Computed values

Crystal & System & Theory & Remark & E$_{TS}$ relative to the separated reactants [eV] & Energy barrier with respect to the adsorbed state [eV] & Transition-state energy difference between the inhibited and uninhibited surfaces (inhibited − uninhibited, each at its best site) [eV] & Reaction energy from the separated reactants to the adsorbed products [eV] & Reaction energy from the separated reactants to the separated products [eV] \\
\hline
amorphous SiO2 with 4.1 OH per nm² & reaction O-H* + HfCp(OMe)3 → O-Hf(C5H5)(OMe)2* + MeOH (HfCp(OMe)3 = (cyclopentadienyl)trimethoxohafnium) at a full inhibitor layer of bis(dimethylamino)dimethylsilane (bound by SiMe2(NMe2)2 + H* → SiC4H12N* + C2H7N; 2.1 per nm²), 1.45 nm² cell & optB88-vdW//r2SCAN+rVV10 & not checked against measurements; one patch of a glass that a learned potential made; the slab has a lower form & -0.31 & 0.74 & 0.96 & -0.81 & -0.34 \\